Au1 Cu1 Pd4, film, in (110) orientation,, thickness ≈ 12 Å, Cd substituted for the outermost Au / optPBE-vdW / vacuum work function: 5.10 eV
S3 Se1 Sn1 Zn2 (space group Cm) / r2SCAN / CBM effective mass: 0.21 m_e